Simulation summary

With HSE06 hybrid DFT, we obtain for the B(Ga)–H(i) pair in zincblende gallium arsenide (charge 0, spin 1/2, about C3v symmetry, nucleus: As with 4 Ga at 2.44 to 2.46 Å, 3.74 Å from the atom with the most spin, mean of 3 alike) an eQV_zz/h at the ⁷⁵As nucleus of -4.15 MHz, an asymmetry of the EFG tensor of 0.19, a spin-up minus spin-down electron count in the atom's Voronoi cell of 0.028 electrons, a site-projected net spin of s character (PAW sphere) of 0.002 electrons, a site-projected net spin of p character (PAW sphere) of 0.013 electrons and an integrated d spin density inside the atomic PAW sphere of 0.001 electrons.